Simulation summary

CuAl₆Ge₂ [P6̄2m] / OFR2 / volume per atom 16.3 A^3/atom